DFT results

r2SCAN run on Y₄GeP₃ [No. 221] finished: position of the reflectivity dip = 460 nm, R at the reflectance dip = 29 %
r2SCAN run on ScZrPd₁₄ [No. 123] finished: position of the reflectivity dip = 660 nm, R at the reflectance dip = 53 %
r2SCAN run on Sr₄AlSn₃ [No. 25] finished: position of the reflectivity dip = 450 nm, R at the reflectance dip = 41 %
r2SCAN run on Sc₄NiBi₂ [No. 140] finished: position of the reflectivity dip = 480 nm, R at the reflectance dip = 40 %
r2SCAN run on LaAg₂Al₅ [No. 71] finished: position of the reflectivity dip = 740 nm, R at the reflectance dip = 59 %
r2SCAN run on Nb₃Mo₂Ir [No. 65] finished: position of the reflectivity dip = 400 nm, R at the reflectance dip = 53 %
r2SCAN run on Sc5HfAu6 [Immm] finished: position of the reflectivity dip = 500 nm, R at the reflectance dip = 28 %
r2SCAN run on Co₂HfIn [No. 123] finished: position of the reflectivity dip = 740 nm, R at the reflectance dip = 46 %
r2SCAN run on Ba₄Pt₂Au [No. 122] finished: position of the reflectivity dip = 520 nm, R at the reflectance dip = 19 %
r2SCAN run on Y₂In₃Sn [No. 25] finished: position of the reflectivity dip = 420 nm, R at the reflectance dip = 56 %
r2SCAN run on ScNiAl₃ [No. 62] finished: position of the reflectivity dip = 560 nm, R at the reflectance dip = 49 %
r2SCAN run on MgPdCuGa [No. 216] finished: position of the reflectivity dip = 520 nm, R at the reflectance dip = 17 %